DFT results

r²SCAN run on K₂PdP₂ (No. 63) finished: calculated band gap = 0.00 eV
HSE06 run on PdTcF6 (P42nm) finished: calculated band gap = 3.01 eV